Computed values

r2SCAN run on ordered Cd0.75Zn0.25Se (Pm) finished: lattice parameter along the a axis = 6.964 Å, b lattice parameter = 4.239 Å, lattice parameter c = 7.389 Å, mass density = 5.469 g/cm3, average nearest-neighbor distance = 2.557 Å, β (conventional cell) = 90.07 degrees
HSE06 run on Sr2TiSnS6 (P-3m1) finished: theoretical direct gap E_g,dir = 1.074 eV
PBEsol run on NdNi3C (Pm-3m), at 6 GPa finished: cell volume per atom = 12.1 Å3/atom
PBE+D3(BJ) run on Ga4Se3S (P3m1), -1.2% biaxial strain in the (0001) plane finished: theoretical band-gap energy = 1.19 eV
HSE06 run on BiAgO2 (P4mm), pressurized to 4.5 GPa finished: theoretical band-gap energy = 0.70 eV
r2SCAN run on cesium cadmium triiodide (CsCdI3) (Pm-3m) finished: Hill-averaged Poisson ratio = 0.290, longitudinal sound velocity v_l (polycrystalline) = 2.749 km/s, transverse sound velocity v_t of the polycrystalline aggregate = 1.496 km/s, Debye temperature from elastic constants = 141.9 K
r2SCAN run on ScInGa2O6 (R3), -1.5% biaxial strain in the (0001) plane finished: theoretical band-gap energy = 3.37 eV
PBEsol run on Zn4CdS4Se (R3m), +0.75% (0001) biaxial strain finished: lattice parameter along the a axis = 3.916 Å, lattice parameter c = 47.71 Å, mass density = 4.570 g/cm3, average nearest-neighbor distance = 2.354 Å, minimum first-shell distance around S = 2.314 Å, longest S bond length in the first coordination shell = 2.516 Å
PBEsol run on indium(I) oxide (In2O) (Pn-3m), pressurized to 2 GPa finished: DOS near E_F (about ±0.2 eV) = 0.489 states/eV per atom
MACE-MPA-0 (machine-learned potential) run on MoHfN2 (P-6m2) finished: ΔH_f = -0.83 eV/atom
Tersoff (force field) run on GeSi5 (I-4m2), -2.25% (001) biaxial strain finished: wavenumber of the lowest-lying optical phonon at the Brillouin zone centre (negative if imaginary) = 168.3 cm-1
vdW-DF-cx run on germanium(IV) sulfide (GeS2), atomically thin sheet finished: theoretical direct gap E_g,dir = 1.515 eV
MS2 run on SnS2, sheet finished: E_vac − E_VBM = 7.03 eV
PBEsol run on GaAlSc2SiO8 (Cm), +2% (010) biaxial strain, out-of-plane dimension fixed (remark: doubtful) finished: hole eff. mass (directional harmonic avg.) = 2.252 mₑ
PBE run on GaPb3 (P63/mmc), +3% biaxial strain in the (0001) plane finished: cell volume per atom = 30.3 Å3/atom
LDA run on SrNbO3 (P4/mbm) finished: DOS near E_F (about ±0.2 eV) = 0.244 states/eV per atom